Calculated properties

Task: estimate the PBEsol ΔSCF on r2SCAN+rVV10 geometries result for a surface Zr atom (bonded to 7 O, and to Cl of the adsorbate; 1.1 Å below the adsorbate-free surface's top heavy atom) beside reacted Si(nPr)Cl3 (split into C3H7Cl2Si (on O and Zr) and Cl (on Zr)) on ($\bar{1}$11)-oriented monoclinic ZrO$_{2}$ after surface hydroxylation (4.5 × 10¹⁴ OH/cm² in bridging sites) (areal coverage of 0.75 per square nanometer) (remark: its lab check passed, but had no case like this; other products may be lower; less sure for a transition metal in a compound).
Answer: Zr 3d5/2 binding energy shift relative to the substrate peak 0.30 eV